Simulation summary

formula	symmetry	system	method	remark	classical capture barrier from the configuration-coordinate curves (hole capture at charge +2) [eV]	Marcus capture barrier (hole capture at charge +2) [eV]
monoclinic hafnium dioxide	#14	substitutional C impurity at the O site, at the O site with 3 Hf neighbors (average distance 2.08 Å), spin moment 1 μB in the +3 charge state and 0 μB in the +2 charge state	r2SCAN meta-GGA	it has rearranged away from the named sites; one charge is never the lowest (negative U); the spin is unsure; the host also self-traps holes; such barriers missed their lab check, and real ones can be far lower	0.27	0.30